Computed values

diffusion of the Ni vacancy along the Σ7 (321)[-111] symmetric tilt grain boundary in CsCl-type NiAl | RPBE (remark: not checked against measurements) | segregation energy from the same defect in bulk NiAl (negative if bound): -0.04 eV
diffusion of the Ni vacancy along the coincidence interface of NiAl(110) with Ru(0001), 8:15 interface supercell, azimuthal rotation 30°, misfit strain of -0.2% and -2.2% taken up by Ru | RPBE (remark: the same calculation in r2SCAN missed its lab check; an idealized interface) | segregation energy from the same defect in bulk NiAl (negative if bound): -0.35 eV
diffusion of the Al vacancy along the coincidence interface of NiAl(110) with two sheets of graphene, 9:20 coincidence cell, 30° rotation, graphene strained 0.8% and -1.2% | RPBE+D4 (remark: the same calculation in r2SCAN missed its lab check; an idealized interface) | segregation energy from the same defect in bulk NiAl (negative if bound): 0.11 eV